DFT results

With r2SCAN+rVV10, we obtain for the reaction SiH4(g) + H* → SiH3* + H2(g) (exchange with a surface group; the molecule's Si atom gives one of its own H atoms to the leaving group, and takes the surface's) at a surface Ge atom on hydrogen-passivated germanium (111) surface (1.25 nm² cell) a Si–Ge distance for the bond formed in the reaction, in the product of 2.38 Å and a Si–H distance for the bond formed in the reaction, in the product of 1.49 Å.
With HSE06, we obtain for interstitial As in diamond cubic Si (Fd-3m) (in its lowest form at each charge) (remark: it may have changed its form) a charge transition level ε(+1/0) relative to the VBM at -2% biaxial strain in the (001) plane, most favorable defect orientation of 0.260 eV.
Calculations on a vacuum-separated HfO2 (101) slab containing 16 cation planes and constructed from the non-centrosymmetric orthorhombic structure (space group Pca2_1) (polar axis c, bare, faces named by its polarization as cut) with r2SCAN+rVV10 (remark: not checked against measurements; the film left that phase as it relaxed, and what it became depends on the search; the phase may yet survive in DFT; a lower form may have been missed) yield an average bond length in cation layer 13 from the positive polar surface of 2.130 Å, an average bond length in cation layer 14 from the positive polar surface of 2.125 Å, an average bond length in cation layer 15 from the positive polar surface of 2.125 Å and an average bond length in cation layer 16 from the positive polar surface of 2.060 Å.
With r2SCAN+rVV10//rev-vdW-DF2, we obtain for *Al(C2H5)2 + *NiCl2 → *Al(C2H5)2Cl + *NiCl on the mixed Al/Ni-terminated NiAl(110) surface (remark: the same calculation in rev-vdW-DF2 missed its lab check; the saddle is only one stage's, and another may be higher; DFT didn't follow the whole path) an E_a relative to separately adsorbed reactants of 0.41 eV.
Calculations on Al–ligand bond cleavage on Al-terminated γ-TiAl(110) (Al(CH3CH(CH2)CH3)2Br* → Al(CH3CH(CH2)CH3)Br* + CH3CH(CH2)CH3*) with harmonic transition-state theory on r2SCAN+rVV10//rev-vdW-DF2 (remark: the same calculation in rev-vdW-DF2 missed its lab check on barriers; the slab's lower magnetic state isn't used) yield a decadic logarithm of the forward rate coefficient in s⁻¹ at 200 °C of 11.9, a decadic logarithm of the forward rate coefficient in s⁻¹ at 300 °C of 12.1, a decadic logarithm of the forward rate coefficient in s⁻¹ at 400 °C of 12.2, a log10(k_rev/s⁻¹) at 300 °C, per site at unit coverages of 10.5 and a common logarithm of the reaction probability per molecule striking the surface from the gas at 300 °C of 0.0.
With ωB97X-D3(BJ), we obtain for the gas-phase silylation Pt(MeCp)(CH3)3 + SiH4 → Pt(MeCp)(SiH3)(CH3)2 + CH4 a Δ_rS(298 K, 1 bar) of -12.6 J/(mol K) and a zero-point energy correction to the reaction enthalpy of 6.3 kJ/mol.
Calculations on an O atom (neighbours Ga at 1.85 Å (which has 4 O), Zn at 1.91 Å (4 O), In at 2.14 Å (5 O)) in amorphous In-Ga-Zn oxide (In:Ga:Zn = 4:2:3) (defect-free, quenched sample 3, 1 eV broadening, energy scale calibrated to ZnO's measured peak) with r2SCAN with half a core hole (remark: not checked against measurements; a learned potential made the glass) yield a cross section at the 1st of 3 maxima in the O K-edge NEXAFS spectrum of 0.94 Mb, an absolute height of the 2nd of 3 peaks in the oxygen K-edge absorption spectrum of 0.96 Mb and a maximum cross-section of the 3rd of 3 peaks in the O K-edge absorption spectrum of 0.88 Mb.
Calculations on a Fe dopant on an Al site (Fe_Al) in corundum (Al2O3) (charge 0, spin 5/2, about C3 symmetry) with HSE06 yield a total net spin on aluminum atoms of 0.03 electrons, a total net spin on iron atoms of 4.28 electrons and a total net spin on oxygen atoms of 0.70 electrons.